Calculated properties

Calculations on the metal atom (of those within 4 Å) whose 1s level changes most at an O vacancy (charge +2) in a-InGaZnO (In:Ga:Zn = 1:2:1) with LAK on r2SCAN geometries (remark: such values missed their lab check, which had only other elements; a learned potential made the glass; some sites include a lasting rearrangement of the glass) yield a mean magnitude of the ¹¹⁵In quadrupolar coupling constant C_Q over 4 sites where that atom is In of 221 MHz, a min abs(C_Q) for ¹¹⁵In over 4 sites where that atom is In of 154 MHz, a largest absolute ¹¹⁵In quadrupole coupling constant C_Q among 4 sites where the atom is In of 308 MHz and a standard deviation (1σ) of the magnitude of the ¹¹⁵In quadrupolar coupling constant C_Q over 4 In sites of 66 MHz.

With ωB97M-V//ωB97X-D3(BJ), we obtain for gaseous AsH2Cl (name: chloroarsine) an As 4p component of the MO hosting the attached electron after geometry relaxation of the anion of 70 %, a Cl 3p component of the MO hosting the attached electron after geometry relaxation of the anion of 26 % and a r<sub>rms</sub> of the extra electron's orbital in the relaxed anion of 2.1 Å.

Calculations on the reaction cyclo[CCHCHCHCH]* → CHCHCHCCH* on Cu(111) with rev-vdW-DF2 (remark: this method missed its lab check) yield an activation energy (E<sub>a</sub>) relative to the adsorbed reactant state of 1.76 eV.

Calculations on the gas-phase reaction Cu(thd)2 + NH3 → Cu(NH2)(thd) + Hthd (thd: 2,2,6,6-tetramethyl-3,5-heptanedionato) with r2SCAN-D4//PBE0-D3(BJ) (remark: not checked against measurements) yield a reaction enthalpy at 298 K of 104.7 kJ/mol.

With DFT (r2SCAN), we obtain for Hf on Ru's site at the coherent twin boundary on (111) in Ru (space group Fm-3m) (remark: this method missed its lab check) a change in fault energy per 1% of sites, estimated for a dilute random solid solution of -1.0 mJ/m².

With DFT (r2SCAN), we obtain for an O atom (bonded to 4 In at 2.15 to 2.27 Å) in a-InGaZnO (In:Ga:Zn = 3:1:2) (quenched sample no. 3, free of defects) (remark: such values missed their lab check; a learned potential made the glass) a C_Q(¹⁷O) of 3.45 MHz and an asymmetry η<sub>Q</sub> of the quadrupole coupling tensor of 0.37.

With RPBE + transition-state theory with a kT/h prefactor, we obtain for an O vacancy near the interface of amorphous Al2O3 on bixbyite In2O3(001) (7.2 Å into the bixbyite In2O3 from interface 2, total charge 0, reaction: the O vacancy + H2 → 2 H on its cations) (remark: one path at one site in one model; an end point may not be fully relaxed; not checked against measurements) a log10 k<sub>r</sub> (s⁻¹, ZPE-corrected, T = 125 °C) of 0.0 and a log10 k<sub>r</sub> (s⁻¹, ZPE-corrected, T = 400 °C) of 5.5.

With a collision-limit estimate on ωB97M(2)//PBE0-D3(BJ), we obtain for the gas-phase reaction MnCp(CO)2(CNMe) → MnCp(CO)2 + CNMe (CNMe: methyl isocyanide) (remark: not checked against measurements; far from the other functionals; a ground state's spin is unsure) a log10 of an upper bound on the high-pressure rate constant in s⁻¹ at 200 °C of -14.8, a log10 of an upper bound on the high-pressure rate constant in s⁻¹ at 300 °C of -8.9 and a log10 of an upper bound on the high-pressure rate constant in s⁻¹ at 400 °C of -4.7.

Calculations on an In atom (bonded to 5 O; to 6 O without the defect; 2.70 Å from the defect) at an O vacancy (charge 0; the missing O was bonded to 3 In and 1 Zn; nearest metals Zn at 1.8 Å, In at 2.1 Å, In at 2.6 Å, In at 2.7 Å and Ga at 3.1 Å) in a-InGaZnO (In:Ga:Zn = 4:2:3) with DFT (r2SCAN) (remark: such values missed their lab check, which had only other elements; a learned potential made the glass) yield a ¹¹⁵In nuclear quadrupole coupling constant (C_Q) of -176 MHz and an asymmetry η<sub>Q</sub> of the quadrupole coupling tensor of 0.84.

With scalar-relativistic r2SCAN, we obtain for a pair of neutral Si and Bi atoms in vacuum (lowest-energy electronic state found) a splitting between the two lowest-energy electron configurations found (R = 0.25 Å) of 0.80 eV, a splitting between the two lowest-energy electron configurations found (R = 0.3 Å) of 0.50 eV, a splitting between the two lowest-energy electron configurations found (R = 0.35 Å) of 0.84 eV, a splitting between the two lowest-energy electron configurations found (R = 0.4 Å) of 0.63 eV, a splitting between the two lowest-energy electron configurations found (R = 0.45 Å) of 0.04 eV and a splitting between the two lowest-energy electron configurations found (R = 0.5 Å) of 0.20 eV.

With DFT (r2SCAN), we obtain for a Ga atom (neighbours O at 1.87, 1.90, 1.93, 1.97 and 2.18 Å; nearest metal In at 2.94 Å; 2.25 Å from the defect) at interstitial H (charge +1; as a hydroxyl; nearest metals Ga at 2.3 Å, Zn at 2.4 Å, Zn at 2.5 Å, Zn at 2.6 Å and In at 3.1 Å) in amorphous In-Ga-Zn oxide (In:Ga:Zn = 1:1:2) (remark: such values missed their lab check; a learned potential made the glass) a ⁷¹Ga NMR quadrupolar coupling parameter C_Q of 12.8 MHz and an asymmetry η<sub>Q</sub> of the quadrupole coupling tensor of 0.47.

With DD-RSH-CAM, we obtain for Ge incorporated on the Cd sublattice in wurtzite CdS an E(2+/0) - E<sub>VBM</sub> of 1.99 eV and an E<sub>CBM</sub> - E(2+/0) of 0.82 eV.

With DFT (r2SCAN), we obtain for an O vacancy in amorphous In-Ga-Zn oxide (In:Ga:Zn = 2:1:1) (171-atom sample no. 8) (remark: a learned potential made the glass; not checked against measurements) a long-range diffusion barrier relative to the most stable site, q = +2 of 1.61 eV.

Calculations on the reaction Cl* + H* → HCl(g) (recombinative desorption) at the two atoms of one dimer (Ge-Cl and Ge-H) on H/Si(001)-(2×1), H-covered everywhere but the reaction site (cell cross-section 2.36 nm² parallel to the surface) with HSE06-D3(BJ)//r2SCAN+rVV10 (remark: r2SCAN+rVV10 missed its lab check on barriers; no saddle was found) yield an E<sub>a</sub> of 2.19 eV.

Calculations on polar orthorhombic (Pca21) HfO2 with Ce on 6.25% of the cation sites ((001) film at +2% biaxial strain, one quasi-random Hf30Ce2O64 cell) with r2SCAN+rVV10 yield a mean Bader charge on Ce atoms of 2.42 e, a mean Bader charge on Hf atoms of 2.73 e and a mean Bader charge on O atoms of -1.36 e.

Calculations on an Al atom (in AlClHO; bonded to O and Cl, and to 3 O of the surface) of the adsorbed product of the step O-AlCl2* + H2O → O-AlCl(OH)* + HCl (earlier: AlCl3 monomer binds at O-H and loses Cl as HCl) on hydroxylated (0001) surface of α-Al<sub>2</sub>O<sub>3</sub> with a bridging OH density of 15.3 nm⁻² (surface coverage 0.73 nm⁻²) with r2SCAN on r2SCAN+rVV10 geometries (remark: the product may have lower forms) yield a Q<sub>Bader</sub> of Al (ground state) of 2.48 e, a Bader charge on core-ionised Al, counting the hole's positive charge of 2.87 e and an increase in the adsorbate's Bader electron population with the core hole (an overestimate of the charge transfer) of 0.34.

With scalar-relativistic r2SCAN, we obtain for a pair of neutral Zn and Ta atoms in vacuum (projectile: Zn, target: Ta at rest, energy: lab frame, scattering: classical, potential: repulsive part, state: lowest found) (remark: not checked against measurements) a S<sub>n</sub>(E = 136 eV) of 230 eV Å², a S<sub>n</sub>(E = 408 eV) of 442 eV Å², a S<sub>n</sub>(E = 1361 eV) of 849 eV Å² and a S<sub>n</sub>(E = 4084 eV) of 1440 eV Å².

Calculations on rock-salt GaN doped with 50 at.% Sc (cation basis) (fully relaxed, single Ga<sub>24</sub>Sc<sub>24</sub>N<sub>48</sub> SQS) with HSE06 on r2SCAN+rVV10 geometries (remark: not checked against measurements) yield a valence band offset relative to the wurtzite phase (anion-aligned) of 0.76 eV and a CBO with respect to the wurtzite phase (anion-aligned, positive if higher than in wurtzite) of -0.31 eV.

With PBEsol ΔSCF on r2SCAN+rVV10 geometries, we obtain for a Cl atom (bonded to Nb; Cl-Nb 2.26 Å) of intact adsorbed NbCl5 on am-SiO<sub>2</sub> with a surface OH concentration of 4.1 per nm² (surface coverage 0.69 nm⁻²) (remark: not checked against measurements; one small patch, and a learned potential made the glass; the surface is metastable, as it has a lower form) a Cl 2p3/2 XPS chemical shift with respect to the Cl atom of gas-phase NbCl<sub>5</sub> that is bound to Nb and lies 2.27 Å from its non-hydrogen neighbour of -1.08 eV.

Calculations on layer-doped t-HfO<sub>2</sub> (P42/nmc, Zr cation fraction 75%, adjacent cation planes parallel to the polar phase's bc plane filled in succession) (relaxed lattice, Zr<sub>24</sub>Hf<sub>8</sub>O<sub>64</sub> simulation cell) with r2SCAN+rVV10 yield an effective coordination number (ECN) of Zr of 6.7, an average first-shell bond length of Zr of 2.154 Å, an effective coordination number (ECN) of Hf of 6.7, an average first-shell bond length of Hf of 2.146 Å, an effective coordination number (ECN) of O of 3.3 and an average first-shell bond length of O of 2.152 Å.

With r2SCAN + T-matrix and Boltzmann transport, we obtain for a substitutional Cr atom in Si (neutral defect with 2 unpaired electrons) (remark: this method missed its lab check; leaves out scattering by the defect's spin or reorientation) a k<sub>L</sub> (300 K, defect conc. 1e17 cm⁻³) of 164 W m-1 K-1, a k<sub>L</sub> (300 K, defect conc. 1e18 cm⁻³) of 161 W m-1 K-1, a κ<sub>ph</sub> (T = 300 K, n<sub>def</sub> = 1 × 10¹⁹ cm⁻³) of 140 W m-1 K-1, a κ<sub>latt</sub>(300 K) at a defect concentration of 1×10²⁰ cm⁻³ of 84.7 W m-1 K-1 and a κ<sub>lat</sub>(300 K) at a defect concentration of 1×10²¹ cm⁻³ of 33.2 W m-1 K-1.

With harmonic transition-state theory on rev-vdW-DF2, we obtain for the reaction Pt(acac)2* → Pt(acac)* + acac* on Pt(111) (acac: acetylacetonate) (remark: this method missed its lab check on barriers; DFT didn't follow the whole path; the saddle is mainly another motion than the bond's breaking) a log10 of the forward rate coefficient in s⁻¹ at 200 °C of 4.3, a log10 of the forward rate coefficient in s⁻¹ at 300 °C of 6.1, a log10 of the forward rate coefficient in s⁻¹ at 400 °C of 7.5, a common logarithm of the rate constant of the back reaction in s⁻¹ per site, at 300 °C and unit coverages of 8.3 and a log10 of the reaction probability per incident gas molecule at 300 °C of 0.0.

Calculations on the reaction TiF3* → TiF2* + F* on Al-terminated γ-TiAl(110) with optB88-vdW//rev-vdW-DF2 (remark: the same calculation in rev-vdW-DF2 missed its lab check) yield an activation energy (E<sub>a</sub>) relative to the adsorbed reactant state of 0.72 eV.

With r2SCAN+rVV10, we obtain for the reaction 1/2 Cl2(g) → Cl(surface) on Cl-covered W(110) at a coverage of 10.6 Cl atoms/nm², starting from the clean surface (simulation cell with a 0.85 nm² cross-section parallel to the surface) (remark: this method missed its lab check) a cumulative average reaction energy up to this coverage, starting from zero of -2.65 eV and an incremental reaction energy, averaged from 7.1 per nm² up to this coverage of -2.09 eV.